Computed values

Q: What does r²SCAN on HSE06 geometries give for P on Si's site next to P on Si's site in ZrSiO4 (space group I41/amd) (charge +1, spin 1/2, about Cs symmetry, nucleus: P with 4 O at 1.52 to 1.55 Å, part of the defect, 3.7 Å from the atom with the most spin) (remark: this charge is never the stable one; the isotropic part lacks core polarization)?
A: The isotropic hfcc a(³¹P) is 6.77 MHz and the axial hyperfine parameter b of phosphorus-31 (with A∥ = a + 2b) is 4.27 MHz.